Computed values

tetragonal MgZnCdSnSe4 in I-4
functional: DFT-PBEsol
remark: without LO-TO splitting
highest phonon wavenumber at q = 0 (without LO–TO splitting): 256 1/cm

rhombohedral SrThCl6 in R-3
functional: SevenNet-0 (machine-learned potential)
remark: doubtful: it relaxed to a cell whose proportions differ from the given one's by over 8%
mean atomic volume: 37.1 Å3/atom

V2WTa2 in R-3m, on the lattice of V2WMo2
functional: DFT (r2SCAN)
electrical resistivity at 300 K: 16.5 micro-ohm cm

rhombohedral NaLi2BiBr6 in R-3
functional: DFT-PBEsol
conduction-band effective mass: 0.72 m₀